DFT results

[r²SCAN+U] BaDyFe4O7 [P1], Mg at an interstitial site (remark: with the framework broken): binding energy of a single interstitial Mg atom = 0.36 eV
[r2SCAN meta-GGA] columbite-type MgV2O6 [Pbcn], interstitial Mg: binding energy of a single interstitial Mg atom = 2.55 eV, voltage on addition of one Mg atom = 1.28 V, effective volume of one added magnesium atom = 13.4 Å³, ΔM_tot of the cell on adding one Mg atom = 2 μB
[r2SCAN meta-GGA] Sr4Bi6O19 [I23], interstitial Mg (remark: with one Bi atom pushed out of its site, with the framework broken): binding energy of a single interstitial Mg atom = 5.05 eV
[r2SCAN meta-GGA] cubic indium mononitride, Mg at an interstitial site: binding energy of a single interstitial Mg atom = -0.74 eV, voltage on addition of one Mg atom = -0.37 V, effective volume of one added magnesium atom = 18.3 Å³, ΔM_tot of the cell on adding one Mg atom = 0.00 μB
[r2SCAN meta-GGA] Gd3Y13O24 [P1], Mg at an interstitial site: binding energy of a single interstitial Mg atom = -3.49 eV, voltage on addition of one Mg atom = -1.75 V, effective volume of one added magnesium atom = 14.4 Å³, ΔM_tot of the cell on adding one Mg atom = 0.00 μB
[r2SCAN meta-GGA] fct CoPt, Mg at an interstitial site (remark: with the framework broken): binding energy of a single interstitial Mg atom = -1.00 eV
[r2SCAN meta-GGA] HfZr2N4 [Cmcm], Mg at an interstitial site (remark: may include the filling of a band): binding energy of a single interstitial Mg atom = -0.90 eV, voltage on addition of one Mg atom = -0.45 V
[r2SCAN meta-GGA] Ba2Fe6O11 [Pnnm], Mg at an interstitial site (remark: with one Fe atom pushed out of its site, may include the filling of a band): binding energy of a single interstitial Mg atom = 1.46 eV, voltage on addition of one Mg atom = 0.73 V
[r2SCAN meta-GGA] Ba2SrB18 [P4/mmm], Mg at an interstitial site: binding energy of a single interstitial Mg atom = -2.87 eV, voltage on addition of one Mg atom = -1.44 V, effective volume of one added magnesium atom = 7.1 Å³, ΔM_tot of the cell on adding one Mg atom = 0.00 μB
[r²SCAN+U] HoY3Fe4Ge8O28 [P1], interstitial Mg (remark: with one Fe atom pushed out of its site, with the framework broken): binding energy of a single interstitial Mg atom = 2.33 eV
[SCAN] InIr2O6 [P2_1/m], Mg at an interstitial site (remark: may include the filling of a band): binding energy of a single interstitial Mg atom = 3.58 eV, voltage on addition of one Mg atom = 1.79 V
[r2SCAN meta-GGA] vanadium tetraphosphide [C2/c], Mg at an interstitial site: binding energy of a single interstitial Mg atom = -1.17 eV, voltage on addition of one Mg atom = -0.58 V, effective volume of one added magnesium atom = 5.2 Å³, ΔM_tot of the cell on adding one Mg atom = 0.64 μB
[r2SCAN meta-GGA] CoNi2 [Immm], interstitial Mg (remark: with one Co atom pushed out of its site, with the framework broken): binding energy of a single interstitial Mg atom = -4.39 eV
[r2SCAN meta-GGA] Gd3Y5O12 [P1], Mg at an interstitial site: binding energy of a single interstitial Mg atom = -3.23 eV, voltage on addition of one Mg atom = -1.61 V, effective volume of one added magnesium atom = 14.7 Å³, ΔM_tot of the cell on adding one Mg atom = 2 μB
[r2SCAN meta-GGA] La18Ni12O41 [Cm], Mg at an interstitial site: binding energy of a single interstitial Mg atom = 0.27 eV, voltage on addition of one Mg atom = 0.14 V, effective volume of one added magnesium atom = 29.9 Å³, ΔM_tot of the cell on adding one Mg atom = 0.00 μB
[r2SCAN meta-GGA] c-trizirconium tetranitride, Mg at an interstitial site (remark: may include the filling of a band): binding energy of a single interstitial Mg atom = -6.59 eV, voltage on addition of one Mg atom = -3.30 V